Computed values

## β-NaFeO2-type GeN<sub>2</sub>Zn
r²SCAN results
remark: signs depend on the cell's orientation
NLO coefficient d33: 4.58 pm/V
NLO coefficient d31: -2.77 pm/V
NLO coefficient d32: -2.74 pm/V

## Ba<sub>3</sub>N<sub>8</sub>O<sub>8</sub>Si<sub>8</sub>Sr (P1)
r²SCAN results
remark: signs depend on the cell's orientation
NLO coefficient d14: -0.04 pm/V
NLO coefficient d31: 0.02 pm/V
NLO coefficient d22: -0.02 pm/V
NLO coefficient d23: 0.00 pm/V

## Ca2Si5N8 (Cc)
r²SCAN results
remark: signs depend on the cell's orientation
NLO coefficient d32: 0.99 pm/V
NLO coefficient d33: -0.62 pm/V
NLO coefficient d12: -0.52 pm/V
NLO coefficient d11: 0.32 pm/V
NLO coefficient d13: 0.24 pm/V
NLO coefficient d31: -0.11 pm/V

## S (P3<sub>2</sub>21)
r²SCAN results
remark: signs depend on the cell's orientation
NLO coefficient d11: 0.39 pm/V

## kilchoanite (Ca<sub>3</sub>O<sub>7</sub>Si<sub>2</sub>)
r²SCAN results
remark: signs depend on the cell's orientation
NLO coefficient d33: 0.46 pm/V
NLO coefficient d32: -0.17 pm/V
NLO coefficient d31: -0.16 pm/V

## Bi14Mo5O36 (C2)
r²SCAN results
remark: signs depend on the cell's orientation
NLO coefficient d23: -1.46 pm/V
NLO coefficient d22: -0.98 pm/V
NLO coefficient d14: 0.62 pm/V
NLO coefficient d16: 0.23 pm/V

## B<sub>2</sub>InNbO<sub>6</sub> (Pmn2<sub>1</sub>)
r²SCAN results
remark: signs depend on the cell's orientation
NLO coefficient d31: 5.13 pm/V
NLO coefficient d33: 1.66 pm/V
NLO coefficient d32: -0.17 pm/V

## AgAlP<sub>2</sub>S<sub>6</sub> (Fdd2)
r²SCAN results
remark: signs depend on the cell's orientation
NLO coefficient d33: 6.26 pm/V
NLO coefficient d32: 2.35 pm/V
NLO coefficient d31: -1.34 pm/V

## Pd<sub>4</sub>Sb<sub>4</sub>Zr<sub>3</sub> (I-42m)
r²SCAN results
remark: signs depend on the cell's orientation
NLO coefficient d14: -113 pm/V

## AlAsSZn (R3m)
r²SCAN results
remark: signs depend on the cell's orientation
NLO coefficient d33: -18.5 pm/V
NLO coefficient d22: 14.4 pm/V
NLO coefficient d31: 12.9 pm/V

## LaWN3 (R3c)
r²SCAN results
remark: signs depend on the cell's orientation
NLO coefficient d33: 70.3 pm/V
NLO coefficient d31: 44.8 pm/V
NLO coefficient d22: 19.0 pm/V

## LaP<sub>2</sub> (Cc)
r²SCAN results
remark: signs depend on the cell's orientation
NLO coefficient d11: -122 pm/V
NLO coefficient d32: -62.0 pm/V
NLO coefficient d33: 39.8 pm/V
NLO coefficient d12: -28.7 pm/V
NLO coefficient d31: -15.6 pm/V
NLO coefficient d13: -11.0 pm/V